CaMgZn2In (I-4m2) by HSE06 → density of electronic states g(E) within roughly 0.2 eV on either side of the Fermi level 0.403 states/eV per atom, C11 38.14 GPa, C12 51.23 GPa, C13 43.61 GPa, C33 58.21 GPa, C44 24.10 GPa